At the r2SCAN+rVV10 level, the etch step *MoBr2 + *Br → MoBr3(g) (the Mo is an adatom, and takes Br from the terrace) on Mo(110) with 0.9 Br/nm² on the terrace (A = 1.12 nm² per surface cell) (remark: not checked against measurements; other bonds change too; the open-shell product is less sure) shows an energy of reaction with the products at infinite separation of 6.57 eV and a desorption energy (E_des) of the gas-phase product of 5.98 eV.
According to RPBE//rev-vdW-DF2, the dissociation of adsorbed CH3CHOH into adsorbed CH3CHO and H on Ru(0001) (remark: not checked against measurements) has a ΔE_rxn (species adsorbed separately) of -0.43 eV.
According to rev-vdW-DF2//r2SCAN+rVV10, the reaction O-H* + SiH4 → O-SiH3* + H2 on non-crystalline SiO2 with 4.1 surface OH groups per square nanometer (slab cell with a surface area of 1.45 nm²) (remark: not checked against measurements; one patch of a glass that a learned potential made; the slab has a lower form) has a ΔE_r for forming the adsorbed products from the non-interacting reactants of -0.87 eV, a ΔE_rxn (separated reactants → separated products) of -0.84 eV and a product desorption energy of 0.03 eV.